With hybrid DFT (HSE06), we obtain for interstitial H in CdZn3Se4 [P-4m2] an E(-/+) - E_VBM of 1.66 eV and an E_CBM - E(-/+) of 0.44 eV. With r²SCAN with HSE06 band edges, we obtain for the Ni_Al defect in aluminium nitride an E(+/2+) - E_VBM of 0.10 eV, an E_CBM - E(+/2+) of 5.50 eV, an E(0/+) - E_VBM of 0.78 eV, a donor ionization energy (0/+) of 4.82 eV, an acceptor ionization energy (-/0) of 2.68 eV and an E_CBM - E(-/0) of 2.92 eV. Calculations on the Ga_Ge defect in low-temperature Ru2Ge3 (8d: 0.17, 0.07, 0.59) with DD-RSH-CAM yield an acceptor ionization energy (-/0) of 0.00 eV and an E_CBM - E(-/0) of 0.64 eV. Calculations on interstitial H in Ba2CaF6 [Immm] with hybrid DFT (HSE06) yield an E(-/+) - E_VBM of 5.86 eV and an E_CBM - E(-/+) of 2.80 eV. Calculations on the Li_Ca defect in Li4CaB10O16(OH)4 [Pnc2, no. 30] with hybrid DFT (HSE06) (remark: further charges may be stable) yield an acceptor ionization energy (-/0) of 0.82 eV and an E_CBM - E(-/0) of 6.04 eV. Calculations on the Sn_P defect in indium(III) phosphide with r²SCAN+rVV10 with HSE06 band edges yield an E(0/+) - E_VBM of 0.27 eV, a donor ionization energy (0/+) of 1.14 eV, an acceptor ionization energy (-/0) of 0.68 eV and an E_CBM - E(-/0) of 0.73 eV. Calculations on the V_Mo defect in molybdic oxide [Pna21, no. 33] with hybrid DFT (HSE06) (remark: further charges may be stable) yield an E(6-/2-) - E_VBM of 2.91 eV and an E_CBM - E(6-/2-) of 0.17 eV. Calculations on the V_Bi defect in half-Heusler DyPdBi with r²SCAN with HSE06 band edges (remark: 4f levels left out) yield an E(0/+) - E_VBM of 0.12 eV and a donor ionization energy (0/+) of 0.11 eV.